Simulation summary

1. AlCo$_2$Nb in P4/mmm, no. 123: LDA formation energy -0.4 eV per atom
2. Na$_2$Rb in P$\bar{3}$m1, no. 164: PBEsol formation energy 0.0 eV per atom